DFT results

Within vdW-DF-cx, a neutral silicon vacancy defect (3-fold site) in orthorhombic C3Ge2Si3 (Amm2) (32-atom supercell, referenced to the pure elements) (remark: doubtful: it includes the strain energy of another functional's geometry) is found to have an E_form of -1.00 eV.

A neutral lutetium vacancy defect (site 2 of 2) in orthorhombic lutetium(III) telluride (Fddd) (40-site supercell, μ_Te at the Te-rich limit) was studied in r²SCAN (remark: doubtful), where its E_form equals 2.04 eV.